Simulation summary

Formula	Space group	Method	Computed min. direct gap [eV]
Ca4EuO(BO3)3 (EuCOB)	Cm	r²SCAN	0.63